## InGaZnO4 [P2/m], Mg on Zn's site next to W on In's site, Ga and Zn ordered in rows, charge +2, spin 1/2, on the In site with 6 O at a mean 2.19 Å, about C1 symmetry, nucleus: W with 6 O at 1.92 to 2.04 Å, part of the defect and with the most spin
PBEsol on HSE06 geometries results
remark: transition-metal guests' couplings missed their lab check; sensitive to the k-mesh; the orbital term is left out, and may be large; the isotropic part lacks core polarization
axial hyperfine parameter b for ¹⁸³W (with A∥ = a + 2b): -28.8 MHz

## monoclinic hafnium oxide, H–W defect pair (H_i–W_Hf), charge -1, spin 1, about C1 symmetry, nucleus: W with 1 H at 1.64 Å and 7 O at 2.01 to 2.67 Å, part of the defect and with the most spin
r2SCAN on HSE06 geometries results
remark: transition-metal guests' couplings missed their lab check; the orbital term is left out, and may be large; the isotropic part lacks core polarization; in a test radical the isotropic part was over 25% off the all-electron value
axial hyperfine parameter b for ¹⁸³W (with A∥ = a + 2b): 10.3 MHz